Within HSE06 hybrid DFT, a Si dangling bond (backed by two Si and one O) with added O near the interface of SiO2 on Si0.75Ge0.25(001) strained to Si (0.8 Å into the Si0.75Ge0.25 from interface 2) (remark: one site in one model; a lower structure may be missing; the passivant also bonds to other atoms; this method missed its lab check) is found to have an energy of the 0/-1 transition level relative to the valence-band edge of Si0.75Ge0.25 of 0.17 eV.